DFT results

We ran r²SCAN+rVV10 on the reaction Ta-O-H* + TiCl4 → Ta-O-TiCl3* + HCl (next cycle's ligand exchange; following O-H* + TaCl5 → O-TaCl4* + HCl and then O-TaCl4* + H2O → O-TaCl3(OH)* + HCl and then O-TaCl3(OH)* + H2O → O-TaCl2(OH)2* + HCl and then O-TaCl2(OH)2* + H2O → O-TaCl(OH)3* + HCl and then O-TaCl(OH)3* + H2O → O-Ta(OH)4* + HCl; the grafted Ta is bonded to one O and one OH of the surface) on (101) surface of α-cristobalite SiO2 with 4.9 Q³ silanols per nm² (1.63 nm² supercell) (remark: charges from the smooth valence density) and found that its Bader charge on the reacting O atom in the transition state is -1.20 e, its Bader charge on the reacting H atom in the transition state is 0.48 e, its Bader charge on the reacting Ti atom in the transition state is 2.13 e and its Bader charge on the reacting Cl atom in the transition state is -0.55 e.